First-principles data

compound; symmetry; method; result
HfZr2N; R-3m; r²SCAN; "DOS at the Fermi level (SOC included) 0.92 per eV per atom; cohesive energy with SOC 6.46 eV atom⁻¹"
cubic CaLaAgSn; F-43m; r²SCAN; DOS at the Fermi level (SOC included) 0.31 per eV per atom
monoclinic Co3GaSn5; C2/m; r²SCAN; DOS at the Fermi level (SOC included) 0.23 per eV per atom
orthorhombic Y4IrCu3; Pmm2; r²SCAN; "DOS at the Fermi level (SOC included) 0.65 per eV per atom; cohesive energy with SOC 4.72 eV atom⁻¹"